PBEsol on HSE06 geometries run on 3C-silicon carbide, interstitial nitrogen atom, 3C polytype, charge state +2, S = 1/2, approximately C_2v symmetry finished: total spin-up minus spin-down population of the C atoms = 0.39 electrons, total spin-up minus spin-down population of the N atoms = 0.41 electrons, total spin-up minus spin-down population of the Si atoms = 0.20 electrons